Simulation summary

Formula & Space group & Case & Method & Result & measured \\
\hline
KTlCr$_2$Se$_4$ & P2/m, #10 & - & r2SCAN fit to orders, mean field & mean-field Curie temperature by the fit to orders 320 K & - \\
KLiBeF$_4$ & P6$_3$, #173 & - & DFT (PBE) & net moment 0.00 μB per atom & - \\
Nb$_4$C$_3$ & Pm$\bar{3}$m, #221 & - & r2SCAN meta-GGA & density 7.69 g/cm³; energy above competing phases 176 meV/atom; cohesive energy 7.44 eV/atom; states at Fermi level 0.60 per eV per atom & - \\
Th2PtSi3 & P6/mmm & - & r2SCAN meta-GGA & net moment 0.00 μB per atom & - \\
Mn9Pd10Pb & P4/mmm & - & r2SCAN meta-GGA & volume 15.2 Å³ per atom & - \\
MnFe2IrO8 & C2/m & - & r2SCAN meta-GGA & calculated band gap 0.00 eV & - \\
Li$_3$AsF$_6$ & C2/m, #12 & - & r2SCAN meta-GGA & energy of formation -2.76 eV per atom & - \\
Li$_2$HfS$_3$ & C2/m, #12 & - & DFT (PBE) & calculated least direct gap 1.76 eV & - \\
sulvanite-type Cu$_3$NbSe$_4$ & - & - & r2SCAN+rVV10 & energy given off on taking up O2 5.41 eV per molecule; mass that the first step takes up as O2 6.7 % & - \\
BaMg$_2$Au$_2$ & I4/mmm, #139 & - & DFT (PBE) & shear modulus 17 GPa; Young's modulus 45 GPa & - \\
Th2SbI2 & R-3m & - & r2SCAN meta-GGA & volume 38.4 Å³ per atom & - \\
SrCaCo$_4$As$_4$ & P4/mmm, #123 & - & r2SCAN meta-GGA & shear modulus 46 GPa; Young's modulus 115 GPa & - \\
Ba$_2$CoRuO$_6$ & P6$_3$mc, #186 & - & r2SCANh & largest atomic moment 1.52 μB; magnetisation 0.00 T; lead of parallel spins over the best other order -28 meV per magnetic atom & - \\
EuIrSi$_3$ & I4mm, #107 & - & DFT (PBE) & net moment 0.00 μB per atom & - \\
Cs$_2$UO$_4$ & I4/mmm, #139 & - & DD-r2SCANH with spin-orbit coupling & excess of the least direct gap over the band gap by DD-r2SCANH 0.43 eV & - \\
ThUC$_3$ & I2$_1$3, #199 & - & DFT (PBE) & energy of formation -0.16 eV per atom & - \\
Ca$_3$WO$_6$ & R$\bar{3}$, #148 & - & r2SCAN meta-GGA & shear modulus 53 GPa; Young's modulus 138 GPa & - \\
HfVSi & Pnma & - & r2SCAN meta-GGA & net moment 0.00 μB per atom & - \\
ordered BaHf0.5Zr0.5Te3 & Pmc2_1 & - & HSE06 hybrid DFT & calculated band gap 0.34 eV & - \\
ZnBe(CO$_3$)$_2$ & I$\bar{4}$2d, #122 & - & HSE06 hybrid DFT & net moment 0.00 μB per atom & - \\
CrUO$_6$ & P4$_2$/mmc, #131 & spin-paired calculation & r2SCAN+U & density 3.37 g/cm³ & - \\
CeHgF6 & Pmn2_1, No. 31 & - & r2SCAN meta-GGA & shear modulus 31 GPa; Young's modulus 84 GPa & - \\
Mg2ZnN2 & P-4m2 & - & r2SCAN meta-GGA & density 3.73 g/cm³; energy above competing phases 208 meV/atom; cohesive energy 3.31 eV/atom & - \\
Rb$_3$Ag$_3$P$_2$ & R$\bar{3}$m, #166 & - & r2SCAN meta-GGA & density 4.64 g/cm³; energy above competing phases -51 meV/atom; cohesive energy 2.60 eV/atom & - \\
SrCaF$_4$ & P4/nmm, #129 & - & r2SCAN meta-GGA & volume 14.6 Å³ per atom & - \\
Cs$_2$La$_3$SbTe$_4$ & R$\bar{3}$m, #166 & - & the RPA on the volume (on PBEsol's orbitals) & volume by the RPA 40.54 Å³ per atom & - \\
Pd$_6$PtCd$_2$Tl & Cmmm, #65 & spin-paired calculation & r2SCAN meta-GGA & volume 16.4 Å³ per atom & - \\
UVS$_3$ & Pnma, #62 & - & r2SCAN meta-GGA & energy of formation -1.66 eV per atom & - \\
KCrCl$_3$ & Cc, #9 & - & r2SCAN+U+rVV10 & energy of formation -1.72 eV per atom & KCrCl3 (phase not stated): formation enthalpy = -203.7 kcal/mol \\
double perovskite Ba$_2$ScNbO$_6$ & Fm$\bar{3}$m, #225 & - & r2SCAN meta-GGA & energy given off on taking up solid Si 1.00 eV per Si atom; mass that the first step takes up as Si 10.2 % & - \\
Mn$_4$PdTe$_4$ & I$\bar{4}$2m, #121 & - & r2SCAN+rVV10 & energy of formation -0.46 eV per atom & - \\
GdAg$_2$ & Imma, #74 & - & r2SCAN meta-GGA & net moment 2.56 μB per atom & - \\